r2SCAN+rVV10 gives Pb27Ti2RuO33 (space group P1) a density of 9.13 g/cm³, an energy above competing phases of 63 meV/atom and a cohesive energy of 4.50 eV/atom.